Simulation summary

compound, system, theory, remark, result
gas-phase dissociation ScCl2(OSiMe3)⁺ → ScCl(OSiMe3) + Cl⁺, -, ωB97M-V//ωB97X-D3(BJ), not checked against measurements, E_diss at 0 K 8.88 eV
"Ba,Nb-codoped polar orthorhombic HfO2 (Pca2₁) with 6.25% Ba and 12.5% Nb on the cation sites", "0 GPa, Hf26Nb4Ba2O64 quasirandom supercell, single configuration", r2SCAN+rVV10, -, ECN of O 3.2; mean bond distance of O to its bonded neighbours 2.119 angstrom
amorphous In-Ga-O with In:Ga = 1:1, "In atom (bonded to 6 O; 2.64 Å from the defect) at an O vacancy holding two H (charge +2; as one H on metal and a hydroxyl; the missing O was bonded to 2 In and 1 Ga; nearest metals Ga at 1.8 Å, In at 2.3 Å, In at 2.9 Å, In at 3.7 Å and Ga at 3.7 Å)", HSE06 on r2SCAN geometries, "such values missed their lab check, which had only other elements; a learned potential made the glass", nuclear quadrupole interaction constant C_Q(¹¹⁵In) -224 MHz
OH-terminated anatase TiO2(001) (4.7 terminal OH nm⁻²), "Si atom (bonded to 3 O and C, and to O of the surface) of intact adsorbed Si(nPr)(OMe)3, θ = 0.78 nm⁻²", r2SCAN ΔSCF on r2SCAN+rVV10 geometries, not checked against measurements; the real surface's full reconstruction is left out, core-level Si 2p3/2 binding-energy shift (relative to Si bonded to 3 O and C in gaseous Si(nPr)(OMe)3) 0.28 eV; initial-state part of the Si 2p3/2 shift (relative to Si bonded to 3 O and C in gaseous Si(nPr)(OMe)3) 1.76 eV; final-state (screening) part of the Si 2p3/2 shift (relative to Si bonded to 3 O and C in gaseous Si(nPr)(OMe)3) -1.48 eV
"In-doped ZnSe (F-43m, 6.9×10²⁰ cm⁻³, 3.12% of Zn sites substituted)", "periodic neutral impurities, r2SCAN lattice of the undoped host, spin-orbit coupling neglected", TASK on r2SCAN geometries, not checked against measurements; its carriers are neither clearly free nor bound, doping-induced valence band edge shift (aligned at the host cores) -0.005 eV; Bloch character retained by the valence band edge 99 %; indium character of the valence band edge 0.4 %; VB edge exchange splitting (minority spin minus majority spin) 0.013 eV
antipolar orthorhombic (Pbca) HfO2 with Sr on 3.12% of the cation sites and Ta on 6.25% of the cation sites, "stress-free, one quasi-random Hf29Ta2SrO64 cell", PBEsol, not checked against measurements, energy relative to the polar orthorhombic Pca2_1 phase -16.8 meV per formula unit
"SiN:H (Si-rich, amorphous, H content 13 at.%, model Si52N56H16)", "one N2 molecule, at one cell's bottleneck, in a ring of 6 Si and 3 N atoms, centred 1.44 Å from the nearest atom of the undisturbed glass, closest contact N to N 2.18 Å", transition-state theory on r2SCAN+rVV10, "not checked against measurements; the glass is a bond-switching model; for the intact gas, which may also react with the glass; the gas is partly an ion, which semilocal DFT favours; uncertain by an order of magnitude or more; a real film may be far more permeable", "log_10 of the 25 °C dilute-gas permeability through that cell, expressed in mol s⁻¹ m⁻¹ Pa⁻¹ -97.0; log_10 of the 200 °C dilute-gas permeability through that cell, expressed in mol s⁻¹ m⁻¹ Pa⁻¹ -67.0; log_10 of the 400 °C dilute-gas permeability through that cell, expressed in mol s⁻¹ m⁻¹ Pa⁻¹ -51.8"
amorphous In-Zn-O with In:Zn = 1:3, "O atom (bonded to 1 In and 3 Zn; 3.43 Å from the defect) at an O vacancy holding one H (charge +1; as H on metal; the missing O was bonded to 1 In and 3 Zn; nearest metals Zn at 1.8 Å, Zn at 2.0 Å, In at 2.4 Å, Zn at 2.5 Å and Zn at 3.0 Å)", LAK on r2SCAN geometries, such values missed their lab check; a learned potential made the glass, C_Q(¹⁷O) 3.18 MHz